First-principles data

According to PBEsol, the Ti (11-21)[1-100] STGB (hcp) (laterally clamped tension normal to the boundary at 0 K, bicrystal with 36 sites, least width 5.1 Å, boundary spacing 13 Å, 520 eV energy cutoff, clean bicrystal length as gauge length, tension counted positive) (remark: a lower structure of the boundary may exist; the cell's two boundaries interact) has a normal component of stress at 0% extension of 0.0 GPa, a normal component of stress at 3% extension of 4.6 GPa, a normal component of stress at 6% extension of 8.3 GPa, a normal component of stress at 9% extension of 11.2 GPa, a normal component of stress at 12% extension of 13.4 GPa and a normal component of stress at 15% extension of 15.2 GPa. At the rev-vdW-DF2 level, H(ads) on Mo(321) predosed with I to 5.4 atoms per nm² (1.11 nm² surface supercell) shows a nearest surface Mo distance from adsorbate H of 1.91 Å. At the transition-state theory on rev-vdW-DF2//r²SCAN+rVV10 level, the reaction AsH2C(CH3)3(g) → AsHC(CH3)3* + H* (dissociative adsorption) at two atoms of one trimer (bare As and bare As) on clean (111)B surface of InAs with 2×2 reconstruction (surface cell area 1.92 nm²) (remark: r2SCAN+rVV10 missed its lab check on barriers) shows a log10 k$_{ads}$→TS (k in s⁻¹) at 400 °C of 0.4, a log10 k$_{ads}$→TS (k in s⁻¹) at 550 °C of 2.7 and a log10 k$_{ads}$→TS (k in s⁻¹) at 700 °C of 4.3. At the PBEsol on HSE06 geometries level, an Al–B defect pair ($\mathrm{Al_{Si}}$–$\mathrm{B_{Si}}$) in sinoite (disilicon dinitride oxide) (charge +1, spin 3/2, about C1 symmetry, nucleus: B with 1 O at 1.43 Å and 3 N at 1.54 to 1.66 Å, part of the defect, 1.59 Å from the atom with the most spin) shows an isotropic ¹¹B hyperfine coupling constant of -8.35 MHz, an axial part b of the boron-11 hyperfine tensor (where A∥ = a + 2b) of 0.45 MHz and a N↑ − N↓ in the atom's Voronoi cell of -0.014 electrons. According to LDA, Lu:Hf$_{0.5}$Zr$_{0.5}$O$_2$ in the antipolar Pbca phase, 6.25 cation% Lu, with compensating V_O on 1.56% of O sites (-2% biaxial strain relative to the polar phase's (001) plane, lowest-energy orientation for this phase, one Hf$_{15}$Zr$_{15}$Lu$_2$O$_{63}$ SQS cell) (remark: not checked against measurements) has an energy referenced to the polar Pca21 film of -44.3 meV per formula unit. At the r2SCAN level, a Co-on-Al substitution ($\mathrm{Co_{Al}}$) in YAG (yttrium aluminum garnet) (Wyckoff 16a site, 6-fold coordinated by O, mean neighbour distance 1.92 Å) shows a N$_{unpaired}$ (q = +1) of 1, a N$_{unpaired}$ (q = -1) of 3, a N$_{unpaired}$ (q = -2) of 2, a Co site-projected magnetic moment inside the PAW augmentation sphere, defect charge +1 of 0.95 μB, a Co site-projected magnetic moment inside the PAW augmentation sphere, defect charge -1 of 2.69 μB and a Co site-projected magnetic moment inside the PAW augmentation sphere, defect charge -2 of 2.00 μB. According to harmonic transition-state theory on optB88-vdW//rev-vdW-DF2, adsorbed CH$_3$NC(CH$_2$)N splitting into adsorbed CH$_2$CN and CH$_3$N on the η2-CuAl(001) slab (Al/Cu-terminated, axes b < c < a) (remark: the same calculation in rev-vdW-DF2 missed its lab check on barriers; the barrier may be too low, as DFT didn't follow the whole path) has a log10(k$_f$/s⁻¹) at 200 °C of -0.9, a log10(k$_f$/s⁻¹) at 300 °C of 1.8, a log10(k$_f$/s⁻¹) at 400 °C of 3.6 and a log10 of the reverse rate constant in s⁻¹ at 300 °C, per site at unit coverages of 3.2. According to LAK ΔSCF on r²SCAN geometries, a Ga atom (with a share of the trapped electrons; neighbours O at 1.88, 1.91 and 1.96 Å; nearest metal In at 2.65 Å; 3.05 Å from the defect) at interstitial H (charge -1; as a hydroxyl; nearest metals Ga at 2.4 Å, Zn at 2.6 Å, In at 2.8 Å, Ga at 3.0 Å and Ga at 3.1 Å) in amorphous mixed oxide of indium, gallium and zinc in the atomic proportions 2:3:1 (remark: not checked against measurements; a learned potential made the glass; metals trap two of the electrons, and in HSE06 such forms are almost never as stable as charge +1; includes a lasting rearrangement of the glass; without the cell's charged background, about 0.2 eV higher per unit of positive charge) has a ΔBE(Ga 2p) relative to the Ga mean in the defect-free film of -0.35 eV. At the DD-r²SCAN level, a N-on-O substitution ($\mathrm{N_{O}}$) in cubic yttrium(III) oxide (Ia-3, No. 206) (spin state with total moment 1 μB for defect charge 0 and 0 μB for defect charge -1) (remark: such values missed their lab check) shows a FWHM at 0 K of the luminescence from electron capture by a centre of charge 0 of 0.54 eV. According to DD-PBE0 on HSE06 geometries, a B–N defect pair ($\mathrm{B_{C}}$–$\mathrm{N_{C}}$) in diamond (carbon) (charge -1, spin 1/2, about Cs symmetry, nucleus: C with 4 C at 1.48 to 1.55 Å, 1.48 Å from the atom with the most spin, mean of 2 alike) has a ¹³C Fermi contact term a of -21.3 MHz, an anisotropic ¹³C HFC A$_{aniso}$ (A∥ = A$_{iso}$ + 2A_aniso) of 0.89 MHz and a N↑ − N↓ in the atom's Voronoi cell of -0.001 electrons. According to optB88-vdW//rev-vdW-DF2, Rh(CH2CHCH2)3 adsorbed on Rh(111) precovered with 5.1 H per nm² (1.57 nm² cell) (remark: the same calculation in rev-vdW-DF2 missed its lab check on clean surfaces) has an adsorption energy, with more negative values meaning stronger binding of -1.72 eV. At the r2SCAN level, an O atom (bonded to 4 Zn; 2.71 Å from the defect) at interstitial H (charge +1; as a hydroxyl; nearest metals Zn at 2.2 Å, Zn at 2.3 Å, Zn at 2.5 Å, Zn at 2.8 Å and Zn at 2.9 Å) in amorphous ternary oxide containing indium and zinc in a mole ratio of 1 to 5 (remark: such values missed their lab check; a learned potential made the glass) shows a ¹⁷O NMR quadrupolar coupling parameter C_Q of -1.91 MHz and a η (EFG) of 0.53. At the r²SCAN on HSE06 geometries level, an O–Si defect pair ($\mathrm{O_{N}}$–$\mathrm{Si_{B}}$) in hexagonal boron nitride (at the measured lattice, charge +1, spin 1/2, about Cs symmetry, nucleus: O with 2 B at 1.47 Å and 1 Si at 1.75 Å, part of the defect, 1.75 Å from the atom with the most spin) (remark: in a test radical the isotropic part was over 25% off the all-electron value) shows an isotropic ¹⁷O HFCC of -77.6 MHz and a ¹⁷O anisotropic hfi parameter (A∥ − a)/2 of -10.4 MHz. According to PBEsol, charge-compensated Eu-doped tetragonal Hf$_{0.5}$Zr$_{0.5}$O$_2$ (P42/nmc) with Eu on 6.25% of cation sites and vacancies on 1.56% of O sites (fully relaxed Hf$_{15}$Zr$_{15}$Eu$_2$O$_{63}$ supercell, one special quasi-random structure) (remark: the same calculation in r2SCAN+rVV10 missed its lab check) has a relative energy (polar Pca2_1 phase = 0) of 17.0 meV per formula unit. At the HISS level, a B–N defect pair ($\mathrm{B_{Ge}}$–$\mathrm{N_{Ge}}$) in diamond-cubic germanium (Fd-3m, No. 227) (spin state with total moment 0 μB for defect charge 0 and 1 μB for defect charge -1) (remark: the pair isn't bound at some charges; such values missed their lab check) shows a FWHM at 0 K of the luminescence from electron capture by a centre of charge 0 of 0.09 eV and an emission FWHM at 0 K for hole capture in charge state -1 of 0.12 eV. At the HSE06 level, an oxygen vacancy (V_O) in the vicinity of the β-Ga$_2$O$_3$(-201)/amorphous Al$_2$O$_3$ interface (0.8 Å into the β-Ga2O3 from interface 2, total charge +1, reaction: H in the O vacancy → the vacancy + H on a nearby anion) (remark: one path at one site in one model; not checked against measurements) shows an activation barrier in the forward direction of 1.88 eV, a reverse activation energy of 1.36 eV and an E$_{FS}$ − E$_{IS}$ of 0.52 eV. According to LAK on r²SCAN+rVV10 geometries, heavily Cl-doped γ-InSe (R3m), [Cl] = 1.1×10²¹ cm⁻³ (6.25% of Se sites) (bulk layered compound, periodically repeated neutral dopant, 3-fold In-coordinated site in the top half of its layer along z, undoped r2SCAN+rVV10 lattice parameters, scalar-relativistic) (remark: not checked against measurements) has an E$_F$ relative to the CB edge (undoped host, rigid bands, equal number of added electrons) of 0.731 eV and a DOS(E$_F$) of the pristine host under equivalent rigid-band electron doping of 8e+21 per eV per cm³. At the ωB97M-V/SMD//B3LYP-D4 level, aqueous-phase rupture of the Si-H bond of the Si model Si(SiH$_3$)(OH)$_2$-H by OH⁻ accompanied by N(CH$_3$)$_4$⁺ (reactants plus 3 explicit H2O, preformed etchant complex conc. 1 M, associative mechanism) (remark: this method missed its lab check; no saddle was found, so a constrained structure stands in for it) shows a Gibbs energy of activation Δ‡G for TS1 measured from the isolated reactants (formation of the Si-O bond, 25 °C) of 22.2 kJ mol⁻¹. At the HSE06 level, interstitial hydrogen near the interface of nitridated SiO$_2$ on 4H-polytype SiC(11-20) (on the a-SiO$_2$ side, 2.3 Å from interface 1, bonds: 1 N at charge +1, 1 Si at charge -1) (remark: one site in one model; its depth differs with its charge) shows a net spin magnetic moment in charge state +1 of 0.00 μB, a nearest-neighbor distance of the H atom, to N, charge state +1 of 1.024 Å and an IAO charge of the H atom, charge state +1 of 0.33 e. According to HSE06, Zn_ad on free-standing ML 2H-MoS$_2$ has a ground-state charge for electron chemical potential at midgap of 0.00 e, a highest thermodynamically stable charge state of 1 e and a stable charge state, min. of 0.00 e. According to LAK with a full core hole on r²SCAN geometries, an O atom (neighbours Ga at 1.90 Å (which has 4 O), Zn at 1.97 Å (4 O), In at 2.16 Å (5 O), In at 2.42 Å (5 O)) in low-density amorphous InGaZnO$_4$ (4.75 g/cm³) (undefected host, quenched structure no. 5, broadening width 1 eV, energies corrected to reproduce the experimental peak in ZnO) (remark: such values missed their lab check; a learned potential made the glass) has an onset energy of the oxygen K-edge NEXAFS spectrum at the 0.25 Mb level of 531.86 eV, an O K-edge absorption centroid position in the 528–548 eV window of 538.49 eV, a 1st peak energy in O K-XANES (of 3 peaks) of 534.4 eV, an energy position of oxygen K-edge XANES peak 2 of 3 of 536.4 eV and an O K-edge absorption peak energy (3rd of 3 peaks) of 539.4 eV. At the r2SCAN level, a Ti–vacancy defect pair ($\mathrm{Ti_{Si}}$–$\mathrm{V_{N}}$) in beta-trisilicon tetranitride (lowest-energy structure taken separately for each charge) (remark: not checked against measurements) shows a relaxation volume of the defect with charge -1, electron chemical potential at the VBM of 3.6 Å3, a defect relaxation volume in charge state -1 at E$_F$ = E$_{CBM}$ of 1.3 Å3, a linear strain dependence of the formation energy under in-plane biaxial tension on (001), defect charge -1, Fermi level pinned at the valence band edge of -80 meV/%, a dE_f/dε for uniaxial stress ∥ [100] (ε > 0 in tension, q = -1, E$_F$ = E$_{VBM}$, min. over orientations) of -91 meV/% and a maximum strain derivative of the defect formation energy over orientations, uniaxial tension along [100], charge state -1, Fermi level at the VBM of 20 meV/%. According to r²SCAN+rVV10, the W/o-HfO$_2$/W stack in short circuit ((001)-oriented Pca2_1 film, (110)-oriented metal) (8 cation planes thick, bcc W strained to fit the film, abrupt single-domain model, polarization counted from cubic fluorite, with 1/2 O added for each outermost cation at its top interface, polarized toward the top interface, planes counted from the interface that the polarization points away from) (remark: not checked against measurements) has a LDOS at E$_F$ (cation plane 1) of 0.11 per eV per cation, a LDOS at E$_F$ (cation plane 2) of 0.0057 per eV per cation, a LDOS at E$_F$ (cation plane 3) of 0.00029 per eV per cation, a LDOS at E$_F$ (cation plane 4) of 2e-05 per eV per cation, a LDOS at E$_F$ (cation plane 5) of 3.4e-05 per eV per cation and a LDOS at E$_F$ (cation plane 6) of 0.00040 per eV per cation. At the r²SCAN molecular dynamics level, one impact of a neutral 25 eV Kr atom on fluorinated monoclinic HfO2(-111), with 18.3 F per nm² (incident along the normal, aimed at a point 0.1 Å from the highest Hf atom, on a line that passes 0.54 Å from F 1.8 Å above the top and 0.10 Å from Hf at the top, slab at 0 K, depths below the host's highest atom, negative above it) (remark: one trajectory, not a mean) shows a projectile depth position (t = 1.3 fs) of -5.08 Å, a projectile depth position (t = 9.8 fs) of -4.43 Å, a projectile depth position (t = 18.4 fs) of -3.79 Å, a projectile depth position (t = 29.1 fs) of -3.08 Å, a projectile depth position (t = 41.1 fs) of -2.48 Å and a projectile depth position (t = 56.6 fs) of -1.88 Å. According to PBEsol on HSE06 geometries, a Li–Sc defect pair ($\mathrm{Li_{Ga}}$–$\mathrm{Sc_{Ga}}$) in wurtzite gallium(III) nitride (P6$_3$mc, No. 186) (charge -1, spin 1/2, about C1 symmetry, nucleus: Ga with 4 N at 1.93 to 1.95 Å, 1.94 Å from the atom with the most spin, the higher in isotropic coupling's size of 2 such) has a ⁶⁹Ga quadrupole coupling constant of 11.3 MHz and a N↑ − N↓ in the atom's Voronoi cell of -0.002 electrons. According to r²SCAN ΔSCF on r²SCAN+rVV10 geometries, an F atom (in F5W; bonded to W, and to 2 La of the surface) of the adsorbed product of the step O-H* + WF6 → O-WF5* + HF on hydroxylated h-La$_2$O$_3$(0001) with 10.0 OH nm⁻² (adsorption density 0.83 nm⁻²) (remark: not checked against measurements; one of several forms of this termination; the surface is metastable, as it has a lower form; the product may have lower forms) has a F 1s CLS in the initial-state approximation, relative to F bonded to W in isolated WF$_6$ molecules of -4.10 eV. At the PW6B95-D3(BJ)//ωB97X-D3(BJ) level, the reactant complex of the gas-phase abstraction MoO2(acac)2 + CH3 → MoO2(CH3C(O)CHC(CH2)O)(acac) + CH4 (doublet; acac: acetylacetonate) (remark: not checked against measurements) shows an enthalpy relative to the separated reactants at 298 K of -8.1 kJ mol⁻¹. According to r²SCAN molecular dynamics, the recoil ejection of WF from the surface of clean W(110) surface after addition of 1.2 F/nm² (single trajectory, E$_{recoil}$ = 11.43 eV, whole-group kick of WF (shared ligands counted) outward along the surface normal, 10 W-W + 1 F-W anchoring bonds, W depth 1.62 Å below the highest atom, 0.85 nm² cell at 0 K) has a magnetisation integrated within the WF group's atomic spheres at t = 173.58 fs of 3.71 μB and a magnetisation integrated within the WF group's atomic spheres at t = 229.16 fs of 3.89 μB. According to r2SCAN, a Pd-on-Mo substitution ($\mathrm{Pd_{Mo}}$) in MoN (molybdenum mononitride) (Pnma, No. 62) (rich limits from the elemental reference phases or the onset of spontaneous vacancy formation, neglecting secondary compound phases) (remark: not checked against measurements; the perfect host can distort, which makes this less sure) has a dissolution energy of Pd from bulk Pd (Mo-rich) of 2.99 eV and a dissolution energy of Pd from bulk Pd (N-rich) of 1.97 eV. At the BEEF-vdW on rescaled rev-vdW-DF2 geometries level, Sb in place of one Ti atom 4.5 Å below the Si-terminated C49-TiSi2(021) surface (axes a < c < b) (remark: the same calculation in rev-vdW-DF2 missed its lab check on pure metals; the real surface would probably be partly covered by its own adatoms; metastable, as a structure with a displaced host atom lies over 1 eV lower) shows an E$_{subst}$ for Sb replacing Ti, with μ(Sb) = E(SbH$_3$, gas) − (3/2)E(H$_2$, gas) and μ(Ti) = E(solid Ti) per atom of 4.38 eV. According to HSE06, a vacancy–F defect pair ($\mathrm{V_{Ca}}$–$\mathrm{F_{i}}$) in CaF$_2$ (calcium difluoride) (Fm-3m, No. 225) (lowest-energy structure taken separately for each charge) (remark: not checked against measurements) has a (-/2-) level relative to the valence band maximum of 2.64 eV, a ∂(ε(-1/-2) − E$_{VBM}$)/∂P of 43 meV/GPa and a rate of change with pressure of E$_C$ − E$_T$ for the (-1/-2) level of 33 meV/GPa. At the RPBE//rev-vdW-DF2 level, SiH3SiH2SiH2 adsorbed on Si-terminated IrSi(011) (axes b < a < c) precovered with 4.4 PF3 per nm² (1.57 nm² surface supercell) (remark: the same calculation in rev-vdW-DF2 missed its lab check on clean surfaces; an adsorbate has partly split; an adsorbed state may be short-lived) shows an E$_{ads}$ − E$_{ads}$(clean surface), positive if weaker of 2.21 eV.